β-trisilicon tetranitride, -2.4% uniaxial strain along [0001], other dimensions held; LDA; harmonic average of the effective mass of holes over crystal directions: 1.020 m_e
Mg2AuInS4 in Pmm2; HSE06 (remark: doubtful: it includes the strain energy of another functional's geometry); energy relative to the I-42m ordering: 46.80 meV per atom
MoHf2Se3Te3 in P3m1; r²SCAN; near-Fermi-level density of states (DOS, window half-width ≈ 0.2 eV): 0.269 states/eV per atom
platinum tantalum bromide PtTaBr6 in C2/m; r2SCAN+rVV10; near-Fermi-level density of states (DOS, window half-width ≈ 0.2 eV): 0.407 states/eV per atom